Simulation summary

| Formula | Symmetry | Case | Method | Density of states within about 0.4 eV of the Fermi energy [states/eV per atom] |
|---|---|---|---|---|
| CrNbMo2W2C6 | Cm | - | LDA | 0.356 |
| Ca2Zn7Ga | P-4m2 | Au substituting for Zn (site 2 of 5), 14.3% Au | r²SCAN+SOC | 0.391 |
| Al2NiW | Fm-3m | Ni-site Cu (Cu_{Ni}), 1/8 substitution | r²SCAN | 0.708 |
| Zr2HfAl4C6 | R3m | neutral missing C atom (v_{C}) (site 1 of 6), supercell of 52 atoms | r²SCAN+SOC | 0.079 |